Calculations on the neutral H_i defect in Al8Cr [I4/mmm] (27-site supercell) with r2SCAN meta-GGA yield a max. displacement of host atoms of 0.050 Å.